Simulation summary

a-HfO₂ with a Ni₃Mo overlayer / DFT (r2SCAN) (remark: a learned potential made the glass) / work function of the separated electrode: 4.382 eV / work of separation with slabs frozen at the interface geometry: 2.082 J m-2
Hf₂Ge(211) [I4/mcm] on an AlNbO₄(001) [C2/m] substrate / r²SCAN+rVV10 / shortest distance across the interface: 2.06 angstrom / interface dipole Δ: 0.57 eV